Computed values

BiSbTe3 in P2/m, No. 10, two-dimensional (2D) nanosheet, 2L | HSE06 hybrid DFT | theoretical band-gap energy 0.72 eV
tin dioxide in P3221, No. 154 | TPSS | theoretical band-gap energy 1.96 eV [experiment: SnO2 (P42/mnm): band gap = 3.6 eV (bulk)]